Relaxed structures from a DFT study of Sc on Si's site at the C core of the 30° Shockley partial in SiC (F-43m)

They can include metastable forms and reference structures, such as a clean host or a free molecule. Learned potentials proposed many of the starting structures, and made any amorphous part.

The defect in the dipole's cell (C288ScSi287, charge -1), relaxed in r2SCAN:
576
Lattice="16.4965 -15.1155 0.7512 15.6266 15.1155 -0.6638 0 0 12.3218" pbc="T T T"
C 9.606 7.232 -0.273
Si 20.342 5.348 -0.167
C 20.323 7.225 -0.173
Si 11.402 7.851 -0.187
Si 22.093 7.861 -0.229
C 11.423 9.749 -0.169
Si 13.28 2.822 -0.086
Si 18.62 2.831 -0.077
C 13.228 4.71 -0.139
C 18.575 4.715 -0.123
Si 15.004 5.336 -0.12
C 14.989 7.223 -0.132
Si 16.767 7.849 -0.129
C 16.77 9.734 -0.105
Si 13.218 10.369 -0.108
Si 18.547 10.36 -0.125
C 18.563 12.241 -0.076
Si 16.938 0.311 0.036
C 16.859 2.197 -0.05
C 13.266 12.261 -0.039
Si 15.066 12.897 -0.021
C 9.982 -0.385 0.124
C 15.18 -0.321 0.058
Si 11.668 0.298 0.052
C 13.504 -2.839 0.172
Si 9.993 -2.259 0.235
Si 20.632 -2.185 0.179
C 22.514 -5.317 0.309
C 24.32 -2.755 0.332
Si 8.253 -4.813 0.369
Si 24.312 -4.677 0.385
C 8.273 -2.994 0.366
C 6.463 -5.393 0.452
Si 4.699 -2.24 0.541
C 4.71 -0.358 0.635
Si 26.148 -2.172 0.651
Si 3.031 0.321 0.727
C 31.678 -0.322 0.838
Si 29.925 0.317 0.892
C 3.175 2.214 0.87
Si 4.995 2.816 0.94
C 26.302 -0.284 0.952
C 5.086 4.723 1.037
Si 26.522 2.895 1.134
C 8.839 2.11 1.231
C 26.544 4.765 1.167
Si 6.903 5.352 1.184
Si 8.705 7.882 1.24
C 7.354 -0.493 1.266
C 24.75 2.349 1.256
C 10.529 4.707 1.329
Si 22.995 5.389 1.286
C 22.984 7.255 1.294
Si 10.556 2.804 1.387
Si 21.272 2.847 1.402
C 15.907 4.71 1.429
C 21.237 4.729 1.365
Si 12.312 5.332 1.384
Si 17.678 5.339 1.417
C 12.308 7.228 1.366
C 17.659 7.223 1.407
Si 14.093 7.851 1.405
Si 19.433 7.85 1.378
C 14.107 9.743 1.431
C 19.43 9.729 1.398
Si 15.892 10.369 1.446
C 23.087 -0.306 1.491
C 14.189 2.194 1.48
C 19.518 2.206 1.467
Si 15.955 2.825 1.478
C 15.932 12.259 1.507
Si 17.72 12.894 1.493
C 12.53 -0.329 1.629
C 17.847 -0.317 1.588
Si 9.002 0.277 1.571
Si 14.281 0.309 1.59
Si 19.601 0.322 1.553
Si 24.727 0.53 1.591
C 14.393 -12.903 1.687
Si 16.175 -12.273 1.662
C 16.226 -10.382 1.724
Si 18.015 -9.755 1.732
Si 16.221 -4.719 1.739
C 16.175 -2.834 1.692
Si 12.61 -2.211 1.712
Si 17.943 -2.202 1.686
Si 12.69 -9.738 1.776
C 12.691 -7.858 1.796
C 18.03 -7.863 1.76
Si 14.465 -7.232 1.764
Si 19.819 -7.236 1.794
C 14.447 -5.349 1.754
C 19.81 -5.343 1.778
Si 10.889 -4.737 1.819
Si 21.597 -4.706 1.826
C 10.859 -2.861 1.787
C 21.555 -2.816 1.763
Si 7.355 -2.294 1.845
Si 23.333 -2.155 1.785
C 23.401 -7.848 1.896
Si 9.136 -7.247 1.896
C 9.125 -5.381 1.91
C 25.219 -5.32 1.961
Si 5.576 -4.762 2.008
C 5.586 -2.895 2.035
Si 27.026 -4.723 2.111
Si 5.734 0.274 2.094
C 27.065 -2.829 2.186
Si 28.883 -2.215 2.261
C 2.183 -0.327 2.27
Si 0.437 0.315 2.322
C 29.027 -0.321 2.412
C 5.734 2.092 2.434
Si 27.295 0.325 2.502
C 27.375 2.225 2.643
C 7.814 4.862 2.736
Si 25.661 5.386 2.73
Si 23.89 2.949 2.824
C 23.877 4.8 2.814
Si 9.6 5.349 2.833
C 9.628 7.261 2.808
C 22.164 2.226 2.941
Sc 7.744 2.717 2.925
C 13.224 4.706 2.941
Si 20.344 5.35 2.913
C 14.99 7.224 2.949
C 20.325 7.23 2.907
Si 11.41 7.867 2.892
Si 22.095 7.868 2.851
C 11.427 9.763 2.913
Si 22.223 0.334 3.042
C 11.496 2.181 2.98
C 16.862 2.198 3.029
Si 13.268 2.816 2.998
Si 18.621 2.832 3.002
C 18.576 4.716 2.957
Si 15.003 5.335 2.961
Si 16.769 7.851 2.952
C 16.777 9.739 2.975
Si 13.219 10.376 2.974
Si 18.558 10.366 2.956
C 13.261 12.267 3.045
C 18.597 12.254 3.006
C 15.195 -0.321 3.135
C 20.487 -0.307 3.121
Si 11.585 0.301 3.144
Si 16.946 0.312 3.114
Si 15.058 12.898 3.062
C 17.042 -12.905 3.193
Si 13.525 -12.266 3.248
Si 18.838 -12.279 3.195
Si 15.272 -2.205 3.221
C 9.8 -0.353 3.229
C 13.565 -10.377 3.3
C 18.898 -10.384 3.273
Si 15.345 -9.75 3.275
Si 20.7 -9.763 3.321
C 15.354 -7.862 3.299
C 20.718 -7.86 3.348
Si 11.803 -7.236 3.349
Si 17.136 -7.235 3.298
C 11.788 -5.361 3.343
C 17.121 -5.346 3.287
Si 13.553 -4.723 3.296
Si 18.902 -4.718 3.303
C 13.513 -2.842 3.251
C 18.854 -2.83 3.251
Si 9.947 -2.22 3.319
Si 20.628 -2.191 3.265
C 10.032 -7.867 3.409
Si 22.515 -7.228 3.424
C 22.519 -5.317 3.396
C 24.33 -2.743 3.409
C 6.456 -5.376 3.533
Si 8.218 -4.733 3.454
Si 24.317 -4.672 3.465
C 8.18 -2.82 3.455
Si 4.767 -2.249 3.626
Si 26.178 -2.183 3.729
C 4.934 -0.369 3.719
Si 3.139 0.3 3.805
C 31.651 -0.322 3.927
C 26.418 -0.315 4.045
Si 29.904 0.318 3.984
Si 24.773 0.529 3.956
C 3.212 2.195 3.992
Si 5.018 2.796 4.01
C 5.099 4.707 4.113
Si 26.535 2.902 4.219
C 26.55 4.77 4.249
Si 6.909 5.354 4.247
C 24.78 2.343 4.341
Si 8.709 7.882 4.318
C 10.524 4.69 4.41
C 21.235 4.73 4.445
Si 22.993 5.392 4.372
C 12.307 7.225 4.445
C 22.983 7.256 4.374
C 19.514 2.207 4.547
Si 10.596 2.777 4.519
Si 21.268 2.848 4.485
C 15.908 4.711 4.509
Si 12.309 5.327 4.463
Si 17.679 5.339 4.497
C 17.659 7.222 4.488
Si 14.093 7.849 4.485
Si 19.433 7.849 4.46
C 14.108 9.741 4.51
C 19.429 9.727 4.482
Si 15.893 10.368 4.525
C 23.197 -0.27 4.597
Si 19.589 0.322 4.643
C 8.92 2.04 4.631
C 14.193 2.194 4.56
Si 15.957 2.825 4.557
C 15.934 12.258 4.581
Si 17.722 12.894 4.566
Si 16.172 -12.272 4.748
C 12.538 -0.331 4.68
C 17.839 -0.317 4.672
Si 14.286 0.309 4.653
C 14.387 -12.902 4.77
C 16.225 -10.381 4.807
Si 18.014 -9.753 4.814
C 18.03 -7.86 4.841
Si 14.466 -7.231 4.845
C 14.447 -5.348 4.837
Si 16.22 -4.719 4.821
C 10.859 -2.865 4.843
C 16.173 -2.834 4.775
C 21.572 -2.803 4.844
Si 12.61 -2.213 4.78
Si 17.94 -2.202 4.768
Si 12.693 -9.735 4.858
C 12.692 -7.856 4.879
Si 19.821 -7.235 4.876
C 19.814 -5.339 4.86
Si 10.89 -4.74 4.886
Si 21.603 -4.699 4.909
Si 23.362 -2.137 4.873
Si 8.984 0.236 4.882
C 23.405 -7.851 5.008
Si 9.136 -7.249 4.957
C 9.127 -5.385 4.956
C 25.218 -5.32 5.045
Si 5.576 -4.77 5.101
Si 7.343 -2.299 5.109
Si 27.024 -4.723 5.196
C 5.581 -2.908 5.151
C 27.06 -2.83 5.281
Si 28.876 -2.209 5.349
C 2.194 -0.327 5.319
Si 0.445 0.315 5.381
Si 5.734 0.283 5.355
C 29.003 -0.315 5.516
Si 27.248 0.337 5.602
C 5.975 2.173 5.561
C 7.355 -0.499 5.692
C 27.374 2.23 5.73
C 7.815 4.665 5.839
Si 25.656 5.388 5.81
Si 7.852 2.735 5.919
Si 23.895 2.908 5.893
C 23.88 4.779 5.889
Si 9.61 5.316 5.917
C 9.609 7.23 5.887
Si 22.093 7.859 5.933
C 22.16 2.227 6.016
C 13.231 4.711 6.023
C 18.575 4.715 6.038
Si 15.007 5.338 6.041
Si 20.342 5.347 5.994
C 14.99 7.225 6.03
C 20.323 7.225 5.988
Si 11.404 7.851 5.971
Si 16.769 7.851 6.033
C 11.423 9.749 5.992
Si 18.551 10.362 6.037
Si 22.257 0.346 6.104
C 11.552 2.182 6.087
C 16.86 2.197 6.111
Si 13.298 2.823 6.092
Si 18.62 2.832 6.083
C 16.773 9.737 6.056
Si 13.219 10.37 6.052
C 18.571 12.246 6.087
C 13.266 12.261 6.122
Si 15.066 12.897 6.14
C 15.18 -0.32 6.219
C 20.503 -0.301 6.184
Si 11.684 0.294 6.226
Si 16.938 0.312 6.196
C 17.045 -12.905 6.275
Si 13.523 -12.267 6.333
Si 18.84 -12.277 6.284
C 13.503 -2.838 6.333
C 18.857 -2.828 6.329
Si 15.266 -2.205 6.302
Si 20.632 -2.185 6.341
C 10.003 -0.401 6.324
C 13.565 -10.377 6.382
C 18.901 -10.384 6.351
Si 20.705 -9.77 6.4
Si 15.345 -9.75 6.357
C 15.354 -7.862 6.38
C 20.719 -7.866 6.429
Si 11.798 -7.233 6.43
Si 17.136 -7.234 6.378
C 11.778 -5.355 6.425
C 17.122 -5.346 6.367
Si 13.548 -4.721 6.377
Si 18.903 -4.717 6.383
Si 10.001 -2.268 6.411
C 10.023 -7.854 6.49
Si 22.511 -7.227 6.513
C 22.515 -5.319 6.482
Si 8.255 -4.818 6.53
Si 24.313 -4.677 6.548
C 8.279 -3.001 6.529
C 24.32 -2.755 6.495
C 6.465 -5.395 6.615
Si 4.711 -2.234 6.706
Si 26.148 -2.172 6.812
C 4.74 -0.337 6.812
Si 3.051 0.318 6.896
C 31.677 -0.323 7.001
C 26.301 -0.284 7.113
Si 29.925 0.317 7.055
C 3.238 2.21 7.059
Si 5.07 2.819 7.108
C 5.099 4.713 7.204
Si 26.52 2.895 7.295
C 26.543 4.765 7.328
Si 6.908 5.314 7.34
C 7.374 -0.506 7.429
C 24.749 2.349 7.416
Si 22.995 5.388 7.447
Si 8.707 7.87 7.399
C 8.799 2.138 7.536
C 10.529 4.698 7.493
C 21.237 4.729 7.526
Si 12.316 5.33 7.544
C 12.305 7.224 7.527
C 22.985 7.254 7.456
Si 19.434 7.851 7.54
C 19.519 2.207 7.628
Si 10.581 2.802 7.566
Si 15.963 2.825 7.644
Si 21.273 2.847 7.562
C 15.909 4.711 7.591
Si 17.68 5.34 7.579
C 17.66 7.224 7.568
Si 14.092 7.85 7.566
C 14.106 9.741 7.592
C 19.432 9.73 7.559
Si 15.892 10.369 7.607
C 17.848 -0.317 7.748
C 23.086 -0.307 7.652
Si 19.601 0.322 7.714
C 14.202 2.194 7.652
C 15.933 12.259 7.667
Si 17.721 12.895 7.654
Si 16.175 -12.272 7.828
Si 17.943 -2.202 7.847
C 12.541 -0.331 7.801
Si 9.011 0.26 7.758
Si 14.29 0.308 7.756
Si 24.726 0.53 7.752
C 14.393 -12.903 7.851
C 16.226 -10.381 7.886
Si 18.015 -9.754 7.895
Si 12.689 -9.738 7.937
C 18.028 -7.862 7.921
Si 14.464 -7.232 7.924
C 14.447 -5.349 7.914
C 19.809 -5.344 7.94
Si 16.22 -4.719 7.899
C 16.175 -2.834 7.852
C 21.554 -2.816 7.926
Si 12.615 -2.214 7.878
Si 23.332 -2.156 7.946
C 12.69 -7.859 7.956
Si 19.818 -7.238 7.956
Si 10.892 -4.742 7.984
Si 21.595 -4.706 7.991
C 10.865 -2.867 7.958
Si 7.363 -2.305 8.007
C 23.414 -7.884 8.076
Si 9.137 -7.249 8.058
C 9.127 -5.384 8.073
C 25.218 -5.329 8.124
Si 5.578 -4.763 8.169
C 5.591 -2.894 8.198
Si 27.024 -4.728 8.271
C 27.063 -2.833 8.347
Si 5.799 0.274 8.271
Si 28.881 -2.217 8.421
C 2.187 -0.326 8.429
Si 0.44 0.315 8.481
C 29.025 -0.323 8.572
Si 27.293 0.324 8.662
C 5.987 2.155 8.65
C 27.372 2.225 8.804
C 7.811 4.665 8.926
Si 25.66 5.385 8.891
Si 7.821 2.742 8.968
Si 23.89 2.949 8.985
C 23.877 4.8 8.975
Si 9.606 5.315 9.004
C 9.607 7.228 8.969
Si 22.096 7.868 9.012
C 11.494 2.179 9.148
C 22.164 2.227 9.103
C 13.223 4.705 9.104
C 18.578 4.717 9.118
Si 15.004 5.334 9.123
Si 20.344 5.351 9.074
C 14.988 7.223 9.11
C 20.326 7.23 9.068
Si 11.402 7.851 9.053
Si 16.769 7.851 9.113
C 16.778 9.74 9.136
C 11.419 9.75 9.073
Si 13.214 10.37 9.134
Si 18.559 10.367 9.117
Si 22.223 0.335 9.203
C 16.868 2.198 9.192
Si 13.274 2.816 9.164
Si 18.625 2.833 9.164
C 13.257 12.262 9.205
C 18.599 12.257 9.165
Si 15.055 12.896 9.221
C 15.201 -0.323 9.299
C 20.486 -0.306 9.282
Si 11.591 0.298 9.311
Si 16.95 0.312 9.277
C 17.054 -12.904 9.352
Si 13.521 -12.266 9.408
Si 18.856 -12.276 9.359
C 18.902 -10.383 9.433
Si 15.343 -9.748 9.435
C 17.119 -5.345 9.447
C 13.517 -2.845 9.415
C 18.854 -2.83 9.411
Si 15.275 -2.207 9.383
Si 20.627 -2.189 9.426
C 9.798 -0.349 9.4
C 13.563 -10.376 9.46
Si 20.703 -9.765 9.487
C 15.352 -7.86 9.459
C 20.719 -7.864 9.508
Si 11.804 -7.239 9.511
Si 17.133 -7.233 9.458
C 11.79 -5.366 9.506
Si 13.555 -4.726 9.458
Si 18.9 -4.717 9.463
Si 9.949 -2.223 9.487
C 10.033 -7.868 9.571
Si 22.516 -7.239 9.588
C 22.519 -5.326 9.556
Si 8.22 -4.735 9.617
Si 24.316 -4.678 9.626
C 8.182 -2.821 9.619
C 24.329 -2.748 9.57
C 6.457 -5.376 9.694
Si 4.768 -2.242 9.783
Si 26.177 -2.186 9.89
C 4.943 -0.35 9.869
Si 3.142 0.304 9.96
C 31.647 -0.324 10.082
Si 29.901 0.317 10.142
Si 24.773 0.528 10.117
C 3.249 2.199 10.133
C 26.417 -0.317 10.206
Si 5.068 2.809 10.196
C 5.099 4.711 10.28
Si 26.534 2.902 10.38
C 26.549 4.77 10.41
Si 6.905 5.318 10.427
C 24.779 2.342 10.502
Si 22.993 5.392 10.534
C 22.983 7.257 10.536
Si 8.705 7.872 10.481
C 8.743 2.13 10.586
Si 10.551 2.791 10.649
Si 21.269 2.848 10.646
C 10.518 4.691 10.576
C 21.235 4.73 10.606
Si 12.309 5.325 10.627
C 12.302 7.221 10.607
C 17.659 7.222 10.648
Si 14.09 7.847 10.647
Si 19.433 7.849 10.62
C 19.429 9.727 10.642
C 14.196 2.193 10.719
C 19.516 2.207 10.71
Si 15.96 2.824 10.718
C 15.908 4.71 10.67
Si 17.679 5.339 10.658
C 14.105 9.739 10.671
Si 15.891 10.367 10.685
C 15.931 12.257 10.74
Si 17.718 12.894 10.724
C 12.54 -0.333 10.84
C 17.841 -0.317 10.834
C 23.196 -0.27 10.757
Si 14.288 0.307 10.814
Si 19.59 0.323 10.805
C 14.383 -12.903 10.926
Si 16.167 -12.27 10.9
C 16.174 -2.835 10.937
Si 12.613 -2.216 10.942
Si 17.941 -2.202 10.93
C 16.223 -10.379 10.963
Si 12.692 -9.735 11.019
Si 18.012 -9.748 10.972
C 12.692 -7.857 11.041
C 18.028 -7.857 10.999
Si 14.466 -7.231 11.007
Si 19.818 -7.232 11.034
C 14.448 -5.349 10.999
C 19.812 -5.337 11.018
Si 10.892 -4.743 11.047
Si 16.22 -4.719 10.982
C 10.862 -2.868 11.003
C 21.571 -2.803 11.002
Si 23.362 -2.138 11.033
Si 8.931 0.268 11.006
Si 9.136 -7.249 11.119
C 9.127 -5.385 11.118
Si 21.601 -4.698 11.066
C 23.412 -7.881 11.153
C 25.216 -5.328 11.204
Si 5.574 -4.769 11.26
C 5.577 -2.905 11.308
Si 7.337 -2.293 11.269
Si 27.022 -4.728 11.358
C 27.059 -2.834 11.441
Si 28.875 -2.211 11.51
C 2.187 -0.326 11.469
Si 0.44 0.315 11.534
Si 5.713 0.292 11.525
C 29.002 -0.316 11.676
C 5.938 2.176 11.749
C 7.335 -0.486 11.848
Si 27.248 0.336 11.763
C 27.374 2.23 11.89
C 7.802 4.679 12.006
Si 25.656 5.388 11.971
Si 7.801 2.754 12.06
Si 23.895 2.908 12.054
C 23.88 4.779 12.05
Si 9.6 5.319 12.089
C 11.521 2.184 12.214
C 22.161 2.227 12.178
C 20.504 -0.301 12.345
Si 22.258 0.346 12.265
C 17.036 -12.904 12.418
Si 18.828 -12.272 12.422
Si 13.523 -12.267 12.492
C 13.565 -10.378 12.542
C 18.896 -10.379 12.503
Si 15.345 -9.75 12.517
C 15.355 -7.862 12.541
Si 17.136 -7.234 12.539
C 17.122 -5.346 12.528
Si 13.548 -4.722 12.538
Si 18.903 -4.717 12.543
C 18.858 -2.828 12.49
Si 15.267 -2.205 12.463
Si 20.699 -9.762 12.564
C 20.716 -7.86 12.583
Si 11.799 -7.233 12.591
C 11.779 -5.355 12.586
C 10.024 -7.854 12.651
Si 22.51 -7.225 12.661
